amorphous Sb33As17Se50 was studied in r2SCAN with HSE06's shift (remark: a learned potential made the glass), where its refractive index (1550 nm) equals 3.480.
amorphous Zr84Ti16 oxide was studied in r2SCAN+rVV10 (remark: a learned potential made the glass), where its mass per unit volume equals 5.26 g/cm3.
amorphous ZnGaInOx (Zn:Ga:In = 79:13:8) was studied in r2SCAN+rVV10 (remark: a learned potential made the glass), where its mass per unit volume equals 5.56 g/cm3.
In15.6Ga10.2Sn9Zn4.3O60.9 glass was studied in r2SCAN+rVV10 (remark: a learned potential made the glass), where its average Ga Born effective charge Z* equals 3.02 e, its average In Born effective charge Z* equals 3.27 e, its average O Born effective charge Z* equals -2.09 e, its average Sn Born effective charge Z* equals 4.02 e and its average Zn Born effective charge Z* equals 2.17 e.